Computed values

We ran B2GP-PLYP-D3(BJ)//ωB97X-D3(BJ) on gaseous GaMe3 (name: trimethylgallium (TMGa)) and found that its vertical ionization potential is 9.54 eV.

We ran B2GP-PLYP-D3(BJ)//ωB97X-D3(BJ) on gaseous TeCl(NMe2) (name: chloro(dimethylamido)tellurium) (remark: not checked against measurements) and found that its vertical ionization potential is 8.23 eV, its adiabatic IE is 7.81 eV, its electron affinity (vertical) is 0.18 eV, its adiabatic electron affinity is 1.51 eV and its negative-ion vertical detachment energy is 2.86 eV.

When gaseous Ir(OAc)2 (name: bis(acetato)iridium) is calculated with r²SCAN-D4//ωB97X-D3(BJ) (remark: not checked against measurements), the vertical ionization potential is 7.91 eV, the adiabatic IE is 7.72 eV, the electron affinity (vertical) is 1.03 eV, the adiabatic electron affinity is 1.11 eV and the negative-ion vertical detachment energy is 1.28 eV.

When gaseous AlCl2(NMe2) (name: dichloro(dimethylamido)aluminium) is calculated with CCSD(T)//ωB97X-D3(BJ), the vertical ionization potential is 9.00 eV.

We ran B2GP-PLYP-D3(BJ)//ωB97X-D3(BJ) on gaseous PbS (name: lead monosulfide) (remark: not checked against measurements) and found that its vertical ionization potential is 9.12 eV, its adiabatic IE is 8.82 eV, its electron affinity (vertical) is 0.87 eV, its adiabatic electron affinity is 1.03 eV and its negative-ion vertical detachment energy is 1.04 eV.

We ran PBE0-D3(BJ)//ωB97X-D3(BJ) on gaseous Co(SiCl3)(CO)3 (name: tricarbonyl(trichlorosilyl)cobalt) (remark: not checked against measurements; the double hybrid and the other functionals disagree) and found that its vertical ionization potential is 8.27 eV, its adiabatic IE is 7.51 eV, its adiabatic electron affinity is 2.95 eV and its negative-ion vertical detachment energy is 3.69 eV.

When gaseous Co(CO)(NO)(PF3) (name: carbonyl(nitrosyl)(trifluorophosphine)cobalt) is calculated with r²SCAN-D4//ωB97X-D3(BJ) (remark: not checked against measurements), the vertical ionization potential is 8.31 eV, the adiabatic IE is 7.99 eV, the electron affinity (vertical) is 1.63 eV and the adiabatic electron affinity is 2.16 eV.

When gaseous TiCl(OMe)3 (name: chlorotrimethoxotitanium) is calculated with PBE0-D3(BJ)//ωB97X-D3(BJ) (remark: not checked against measurements), the vertical ionization potential is 9.85 eV, the adiabatic IE is 9.22 eV, the adiabatic electron affinity is 0.90 eV and the negative-ion vertical detachment energy is 1.67 eV.

We ran B2GP-PLYP-D3(BJ)//ωB97X-D3(BJ) on gaseous YCl2(NHMe) (name: dichloro(methylamido)yttrium) (remark: not checked against measurements) and found that its vertical ionization potential is 9.09 eV, its adiabatic IE is 8.35 eV, its electron affinity (vertical) is 0.83 eV, its adiabatic electron affinity is 0.99 eV and its negative-ion vertical detachment energy is 1.17 eV.

When gaseous FNO2 (name: nitryl fluoride) is calculated with r²SCAN-D4//ωB97X-D3(BJ) (remark: not checked against measurements), the vertical ionization potential is 13.09 eV, the IP_ad (cation is a complex of weakly interacting fragments) is 12.02 eV, the AEA (highly stretched anion) is 1.86 eV and the vertical detachment energy of the anion (strongly elongated geometry) is 3.48 eV.

We ran CCSD(T)//ωB97X-D3(BJ) on gaseous MoO2Br2 (name: dibromodioxomolybdenum) (remark: not checked against measurements) and found that its vertical ionization potential is 11.17 eV, its adiabatic IE is 11.03 eV, its electron affinity (vertical) is 2.00 eV, its adiabatic electron affinity is 2.68 eV and its negative-ion vertical detachment energy is 2.99 eV.

When gaseous GeOBr (name: bromooxogermanium) is calculated with ωB97M-V//ωB97X-D3(BJ) (remark: not checked against measurements; spin-contaminated), the vertical ionization potential is 10.20 eV.